Calculated properties

At the PBE level, MgZn3O4 (Amm2) (-1% uniaxial strain along [010]) shows a lowest optical phonon at the zone centre (negative if imaginary) of 61.04 cm⁻¹.